With PBEsol + Landauer transport, we obtain for O at the Σ9 (114)[1$\bar{1}$0] symmetric tilt boundary in body-centred cubic Mo (interstitially segregated, 1.19 solute atoms per square nanometre) (remark: the same calculation in r2SCAN missed its lab check on pure metals' clean boundaries) a specific resistance added to the clean boundary's of 0.072 fΩ m², a specific resistance of 0.914 fΩ m², a mean electron reflection probability of 53.7 % and a Landauer conductance per area of 0.5876 ×10¹⁵ S/m².